Q: What does r2SCAN+rVV10 give for polar orthorhombic (Pca21) Hf0.5Zr0.5O2 with Lu on 6.25% of the cation sites and compensating vacancies on 1.56% of the O sites ((111) film at +2% biaxial strain, one quasi-random Hf15Zr15Lu2O63 cell, uniform polarization reversal through the tetragonal structure)?
A: The average anion displacement during polarization switching, measured against the cations is 0.494 Å and the average effective charge carried by an anion during switching is -1.95 e.

Task: estimate the r2SCAN on HSE06 geometries result for the aluminum-zirconium pair (Al<sub>Hf</sub>–Zr<sub>Hf</sub>) in baddeleyite-type hafnium oxide (charge 0, spin 1/2, about C1 symmetry, nucleus: O with 3 Hf at 2.02 to 2.16 Å, 2.93 Å from the atom with the most spin) (remark: a lower, rearranged state exists; in a test radical the isotropic part was over 25% off the all-electron value).
Answer: isotropic hyperfine parameter a for ¹⁷O -5.43 MHz and ¹⁷O dipolar hyperfine coupling T (A∥ = a<sub>iso</sub> + 2T) -5.53 MHz

Task: estimate the PBEsol ΔSCF on HSE06 geometries result for a Zr atom (bonded to 5 O at 1.88 to 2.31 Å; 4.2 Å from the defect's centre; 2.0 Å into the amorphous Hf0.5Zr0.5O2 from the interface) at an O vacancy (charge +2; 5.6 Å into the amorphous Hf0.5Zr0.5O2 from the interface) in a stack of amorphous Hf<sub>0.5</sub>Zr<sub>0.5</sub>O<sub>2</sub>/amorphous SiO<sub>2</sub> heterostructure (remark: atoms' shifts narrowly missed their lab check; one small model of the interface; includes a wider rearrangement of the stack).
Answer: Zr 3d binding energy shift relative to the average inside the defect-free amorphous Hf<sub>0.5</sub>Zr<sub>0.5</sub>O<sub>2</sub> 0.10 eV, initial-state term of the Zr 3d XPS chemical shift, measured from the mean peak position within the amorphous Hf<sub>0.5</sub>Zr<sub>0.5</sub>O<sub>2</sub> layer of the model without the defect -0.03 eV and Zr 3d final-state shift, referenced to the mean peak position in the interior of the pristine amorphous Hf<sub>0.5</sub>Zr<sub>0.5</sub>O<sub>2</sub> 0.13 eV

Task: estimate the RPBE on r2SCAN geometries result for the recoil ejection of Si from the surface of oxygen-modified β-Si<sub>3</sub>N<sub>4</sub>(10-10) (formerly bare, 2 N substituted by 3 O, 0.8 per nm²) (Si launched straight out along the surface normal, 3×Si-N + 1×Si-O bonds, 2.20 Å under the highest atom, A = 1.32 nm², T = 0 K) (remark: not checked against measurements).
Answer: rigid dissociation energy for loss of neutral Si (no atoms relaxed) 15.32 eV